N$_{\mathrm{B}}$ in h-BN (P6$_3$/mmc, #194) (at the measured lattice, charge -1, spin 1/2, about Cs symmetry, nucleus: B with 3 N at 1.43 to 1.44 Å, 2.43 Å from the atom with the most spin, mean of 2 alike) was studied in HSE06 (remark: a lower, rearranged state exists), where its nuclear quadrupole coupling constant of ¹¹B equals 3.55 MHz, its asymmetry of the EFG tensor equals 0.05, its ∫(ρ↑ − ρ↓) dV over the atom's Voronoi cell equals 0.012 electrons, its PAW-sphere s spin population of the atom equals 0.003 electrons and its N$_p$↑ − N$_p$↓ in the atom's PAW sphere equals 0.008 electrons.